When Ru3TaTi2 [#123] is calculated with DFT (r2SCAN) (remark: doubtful), the DOS within ~0.2 eV of E_F is 0.500 states/eV per atom.
When C2SiZr [#156] (biaxially strained by -1.6% in the (0001) plane) is calculated with DFT (r2SCAN), the unit-cell parameter a is 3.257 Å, the c is 16.98 Å, the density is 4.575 g/cm3, the mean distance to the closest neighbouring atom is 1.978 Å, the distance from carbon to the closest atom in its first coordination shell is 1.882 Å and the distance from C to its farthest first-shell neighbor is 2.213 Å.